[MACE-MPA-0 (machine-learned potential)] Sr2HfRuO6 in I4/m, neutral Sr vacancy, 30-atom cell, from the pure elements: formation energy = 5.48 eV
[PBE+D3(BJ)] Cd5S3Se2 in R3m, (11-20) surface plane, 6.4 Å thick film (remark: doubtful: it includes the strain energy of another functional's geometry): surface energy = 0.58 J/m²
[DFT-PBE] CsRbO6Cl2 in R3m, Vac_Cl^0 center (site 1 of 2), relative to the pure elements, supercell of 30 atoms: formation energy = 1.26 eV
[DFT-PBE] Sb2STe2 in C2/m: formation energy = -0.13 eV per atom
[SevenNet-l3i5 (machine-learned potential)] MgZn2S3 in P3m1, Vac_Zn^0 center (site 2 of 2), relative to the pure elements, supercell of 24 atoms: formation energy = 4.30 eV
[DFT-PBE] PtCuTeS in I-4m2 (remark: doubtful: it includes the strain energy of another functional's geometry): energy of mixing from PtCuTe2 and PtCuS2 in the P4/mmm structure = 64.39 meV/atom
[DFT (LDA)] SrMg2 in P63/mmc, Vac_Mg^0 center (site 1 of 2), 36-atom supercell: mean outward shift of the defect site's first shell of neighbours = 0.008 Å, largest shift of a host atom = 0.045 Å
[DFT-PBEsol] SnGe2SiO8 in Pm: static dielectric constant = 13.2
[HSE06@PBE] beta-Si3N4, (0001) surface plane, 4.4 Å thick film: ionization potential = 6.75 eV
[revPBE] CoPt2Cu in Pmmm, (110) surface plane, 8.6 Å thick film: work function = 4.99 eV
[MACE-MPA-0 (machine-learned potential)] TaMoN2 in P3m1, neutral N vacancy (site 3 of 4), 32-atom cell, from the pure elements: formation energy = 1.48 eV
[r²SCAN+rVV10] FeCoB2 in Amm2, (010) surface plane, 8.6 Å thick film: calculated band gap = 0.00 eV
[DFT-PBE] LiLa2RuO6 in P21/c, (010) surface, 8.7 Å film (remark: not the ground state): largest spin moment on one atom = 1.472 μB
[PET-OMat-S+D3(BJ) (machine-learned potential)] HfZrS4 in P21/m, 2D form, 2-layer-thick film: cleavage energy = 0.43 J/m²
[PET-MAD-S 1.6 (machine-learned potential)] Zr2Sn2Se5S3, 2D form: energy of mixing from ZrSnS4 and ZrSnSe4 as such sheets = -4.346 meV/atom
[DFT-r2SCAN] LaAu2, (110) slab, thickness ~8 Å, In replacing the outermost Au atoms: calculated band gap = 0.00 eV
[DFT-PBEsol] AgSe in F-43m, (110) surface plane, 10.3 Å thick film: surface energy = 0.32 J/m²
[DFT (LDA)] ZrSi2 in Cmcm, (110) surface plane, 3.6 Å thick film (remark: doubtful): density of states within about 0.2 eV of the Fermi level = 0.698 states/eV per atom
[DFT-PBE] InGaAsSb in Pmm2, (100) surface, 10.9 Å film: mean distance to the nearest neighbour = 2.629 Å, distance between the film's outermost nuclei = 9.740 Å, shortest distance between two atoms = 2.469 Å
[AM05] Ga3B2As4Sb in R3m, (11-20) surface, 5.8 Å film (remark: doubtful: it includes the strain energy of another functional's geometry): surface energy = 0.40 J/m²
[WC] LuAu2In in Fm-3m, neutral Lu vacancy, 32-atom cell, from the pure elements (remark: doubtful: it includes the strain energy of another functional's geometry): formation energy = 3.78 eV
[MACE-MPA-0 (machine-learned potential)] bcc Fe in Im-3m, (110) surface, 17.7 Å film: surface energy = 2.33 J/m² [experiment: Fe (δ, Im-3m): mean surface energy = 1.91 J/m² (at melting point, in argon, zero creep)]
[DFT-PBEsol] SnGeSi14 in P-42m, neutral Cu interstitial, 32-atom cell: largest shift of a host atom = 0.072 Å
[DFT-PBEsol] CuZn2As2O8 in P-1, (001) surface, 6.3 Å film: net magnetic moment = 0.08 μB per atom